Computed values

With HSE06, we obtain for a Cu_Si center in sinoite (disilicon dinitride oxide) (charge -1, spin 1, about C1 symmetry, nucleus: Si with 1 O at 1.64 Å and 3 N at 1.69 to 1.74 Å, 3.08 Å from the atom with the most spin) (remark: the isotropic part lacks core polarization) a principal ²⁹Si hyperfine value (smallest in size) of -1.49 MHz, a principal ²⁹Si hyperfine value (middle in size) of -2.24 MHz and a principal ²⁹Si hyperfine value (largest in size) of -4.71 MHz. With DD-RSH-CAM, we obtain for a Si_N center in wurtzite aluminum nitride (remark: this method missed its lab check on levels) an emission width at 300 K (electron capture at charge 0) of 0.59 eV. Calculations on ring-C5 adsorbed on Ru(0001) (ring-C5: a ring of bare carbon atoms) with RPBE//rev-vdW-DF2 (remark: the same calculation in rev-vdW-DF2 missed its lab check) yield a formation energy (against CH4(g) and H2(g)) of 10.56 eV. With transition-state theory on rev-vdW-DF2//r2SCAN+rVV10, we obtain for the reaction SiH4(g) → SiH3* + H* (dissociative adsorption) at the two atoms of one dimer (bare As and bare As) on clean GaAs(001)-β2(2×4) (the dimer is a top one, 2.55 nm² cell) (remark: r2SCAN+rVV10 missed its lab check on barriers; a lower path may exist) a log10 of the rate of crossing the barrier in s⁻¹ (from the gas at 1 Torr, per free site, 400 °C) of -8.9, a log10 of the rate of crossing the barrier in s⁻¹ (from the gas at 1 Torr, per free site, 550 °C) of -6.6, a log10 of the rate of crossing the barrier in s⁻¹ (from the gas at 1 Torr, per free site, 700 °C) of -5.0, a log10 of the rate constant of crossing the barrier in s⁻¹ (from the adsorbed state, 400 °C) of -1.6 and a log10 of the rate constant of crossing the barrier in s⁻¹ (from the adsorbed state, 550 °C) of 0.9. Calculations on an O atom (bonded to 1 Ga and 3 Zn at 1.82 to 2.25 Å) in amorphous In-Ga-Zn-O (In:Ga:Zn = 1:3:6) (defect-free, quenched sample 2) with LAK on r2SCAN geometries (remark: such values missed their lab check; a learned potential made the glass) yield a quadrupole coupling C_Q of ¹⁷O of 3.57 MHz. Calculations on the gas-phase ligand exchange Co(CH2CHCH2)(CO)3 + Zn(C2H5)2 → Co(C2H5)(CO)3 + Zn(CH2CHCH2)(C2H5) with transition-state theory with Eckart tunneling on r2SCAN-D4//ωB97X-D3(BJ) (remark: not checked against measurements) yield a log10 of the rate constant in cm³ molecule⁻¹ s⁻¹ (100 °C, high-pressure limit) of -23.6, a log10 of the rate constant in cm³ molecule⁻¹ s⁻¹ (200 °C, high-pressure limit) of -22.0, a log10 of the rate constant in cm³ molecule⁻¹ s⁻¹ (300 °C, high-pressure limit) of -21.0 and a log10 of the rate constant in cm³ molecule⁻¹ s⁻¹ (400 °C, high-pressure limit) of -20.2. Calculations on a-In-Ga-Zn-O (In:Ga:Zn = 2:1:3) containing an F_i defect (at a site where it rests at charge -1 as a fluoride ion, with F bonded to Zn at 1.94 Å, In at 2.35 Å, Fermi level at the conduction band minimum, against ½F2) with DD-PBE0 (remark: a learned potential made the glass; not checked against measurements; one site in one model) yield a formation energy (charge -1) of -3.17 eV. Calculations on a pair of neutral Ti and Ag atoms in vacuum (lowest electronic state found) with scalar-relativistic r2SCAN yield an energy of the next electron configuration found above the lowest (1.1 Å apart) of 0.31 eV, an energy of the next electron configuration found above the lowest (1.2 Å apart) of 0.15 eV, an energy of the next electron configuration found above the lowest (1.3 Å apart) of 0.06 eV, an energy of the next electron configuration found above the lowest (1.4 Å apart) of 0.18 eV, an energy of the next electron configuration found above the lowest (1.5 Å apart) of 0.23 eV and an energy of the next electron configuration found above the lowest (1.6 Å apart) of 0.04 eV. Calculations on atomic Cl adsorbed on bare bixbyite In2O3(111) (coverage 0.56 per nm²) with RPBE-D3//r2SCAN+rVV10 (remark: not checked against measurements) yield an adsorption energy (negative if bound) of -1.69 eV and an adsorption energy (against half a free Cl2 molecule) of -0.39 eV. Calculations on gaseous Ga(hfac) (hfac: hexafluoroacetylacetonato) with PBE0-D3(BJ) yield a Ga-O distance (centre to ligand) of 2.090 Å, an intrinsic atomic orbital charge on the central Ga of 0.49 e and a Bader charge on the central Ga of 0.78 e. With PBEsol ΔSCF on r2SCAN+rVV10 geometries, we obtain for a Cl atom (in Cl3Si; bonded to Si, and to Cu of the surface) of reacted SiCl4 (split into Cl3Si (on Cu) and Cl (on Cu)) on clean Cu(111) surface (coverage 1.14 per nm²) (remark: not checked against measurements; other products may be lower) a core-level Cl 2p3/2 binding-energy shift (relative to Cl bonded to Si in gaseous SiCl4, after adding the adsorbate-free surface's work function) of -2.84 eV. With GGA-PBEsol, we obtain for an Ag_Ni center in fluorite-type nickel disilicide (remark: not checked against measurements) a relaxation volume of 14.3 Å³, a slope of the formation energy with tensile biaxial strain in the (001) plane of -82 meV/% and a slope of the formation energy with tensile strain under uniaxial stress along [100] of -24 meV/%.